Calculated properties

crystal; symmetry; case; functional; remark; substitution energy E_sub [eV]
ordered CdS0.5Se0.5; R3m, rhombohedral; Br_S center, +0.5% (0001) biaxial strain ({111} of the parent cubic lattice), 1 out of 7 replaced; PBE; doubtful: it includes the strain energy of another functional's geometry; 0.60
ordered AlAs0.75Sb0.25; Pmm2, orthorhombic; Se_Sb center, substituted fraction x = 1/4; TPSS; doubtful: it includes the strain energy of another functional's geometry; -0.35
ordered Mg0.6Zn0.4O; I4/mmm, tetragonal; Bi_Mg center (site 1 of 2), substituted fraction x = 1/15; r2SCAN; -; 8.12
ordered Ge1.5Si1.5N4; P31c, trigonal; Al_Ge center, substituted fraction x = 1/6; r2SCAN; -; -0.95
WMoN2; P63/mmc; C substituting for N, 1 in 16; PBE; -; -0.08
WMoGe2Si2; Cmmm, orthorhombic; Al_Ge center, substituted fraction x = 1/12; SevenNet-0 (machine-learned potential); -; -0.60
MgZn2O3; P3m1, trigonal; La_Mg center (site 1 of 2), substituted fraction x = 1/6; WC; doubtful: it includes the strain energy of another functional's geometry; 0.31
PbSi5; P3m1; Ga substituting for Pb, 1 in 4; MACE-MPA-0 (machine-learned potential); -; -1.20
Hf3S5Se; P3m1, trigonal; P_S center (site 5 of 5), substituted fraction x = 1/20; PET-OMat-S+D3(BJ) (machine-learned potential); -; 2.73
Co5O8; F-43m, cubic; Cu_Co center (4-fold site), substituted fraction x = 1/10; LDA; doubtful: it includes the strain energy of another functional's geometry; 0.53
1T-VS2; -; Te_S center, substituted fraction x = 1/18; r²SCAN+D3(BJ); -; 1.07
GeSi5; C2/m, monoclinic; Ga_Ge center, substituted fraction x = 1/6; LDA; doubtful: it includes the strain energy of another functional's geometry; 0.45